{"formula": "hexagonal CaVGe₃ (112̄0) surface", "sg": "P6₃/mmc, #194", "case": "6.1 Å thick layer", "xc": "HSE", "work function [eV]": 4.63}
{"formula": "MoPtPdNi", "sg": "P4mm", "case": "(110) surface, 7.7 Å film", "xc": "HSE", "work function [eV]": 4.72}
{"formula": "tetragonal ZrTaC₂ (101) surface", "sg": "P4/nmm, #129", "case": "9.1 Å thick layer", "xc": "HLE17", "remark": "doubtful: the run may have ended in a false, metastable or unconverged electronic or spin state", "work function [eV]": 4.25}
{"formula": "CrRh₂", "case": "(010) slab, film thickness ca. 14 Å, Miller–Bravais indices {10-10} in the hexagonal parent, Ir substitution at the outermost Rh positions", "xc": "GGA-PBEsol", "work function [eV]": 5.57}
{"formula": "monoclinic Hf₂NbWC₄ (010) surface", "sg": "C2/m, #12", "case": "4.7 Å thick layer", "xc": "TASK", "work function [eV]": 3.13}
{"formula": "monoclinic KOsOBr₄", "sg": "C2/m, #12", "case": "2D form, 1 ML", "xc": "r²SCAN+D3(BJ)", "work function [eV]": 6.59}
{"formula": "orthorhombic trinickel phosphide (Ni₃P)", "sg": "Cmcm, #63", "case": "(001) surface plane, 9.9 Å thick layer", "xc": "HISS", "work function [eV]": 4.36}
{"formula": "tetragonal BaMg₂AgSi (100) surface", "sg": "I4mm, #107", "case": "9.1 Å thick layer", "xc": "HSE", "work function [eV]": 3.00}
{"formula": "trigonal BaMgAu₂Al₂ (112̄0) surface", "sg": "P3̄m1, #164", "case": "4.5 Å thick layer", "xc": "GGA-PBEsol", "work function [eV]": 3.68}
{"formula": "tetragonal iridium oxide (IrO₂)", "sg": "P4₂/mnm, #136", "case": "(100) surface plane, 11.2 Å thick layer", "xc": "GGA-PBEsol", "remark": "doubtful: the cells may differ in a second way, such as a distortion that only some of them made, so their differences needn't come from the stated change", "work function [eV]": 6.09}
{"formula": "hexagonal Ba₂Pt₃Zn₆ (101̄0) surface", "sg": "P6̄2m, #189", "case": "13.5 Å thick layer", "xc": "r²SCAN+SOC", "work function [eV]": 2.77}
{"formula": "Nb₂Co₃Sn", "case": "(101̄0) slab, with a thickness of about 9 Å, orientation given in the ordered crystal's own axes", "xc": "HSE", "work function [eV]": 4.25}
{"formula": "tetragonal Sc₄GeS₃ (100) surface", "sg": "I4/mmm, #139", "case": "10.5 Å thick layer", "xc": "GGA-PBEsol", "remark": "doubtful", "work function [eV]": 3.34}
{"formula": "GdAl", "case": "(110) slab, ≈8 Å thick, Al → Mg substitution at the outermost Al sites", "xc": "GGA-PBEsol", "work function [eV]": 3.77}
{"formula": "orthorhombic Pd₅Sn (100) surface", "sg": "Cmmm, #65", "case": "8.0 Å thick layer", "xc": "rev-vdW-DF2", "work function [eV]": 5.11}
{"formula": "cubic TiNbWAl (110) surface", "sg": "F4̄3m, #216", "case": "11.2 Å thick layer", "xc": "r²SCAN+SOC", "work function [eV]": 4.54}